Calculated properties

At the HSE06 hybrid DFT level, F occupying the oxygen site in a-InGaZnO₄ cooled from the melt at 3 K/ps (O site with d(O–Zn) = 1.98 Å and d(O–In) = 2.15, 2.17, 2.19 Å in the defect-free cell) (remark: a learned potential made the glass; not checked against measurements; one site in one model) shows a (1-/1+) charge transition level below the CBM of -1.22 eV.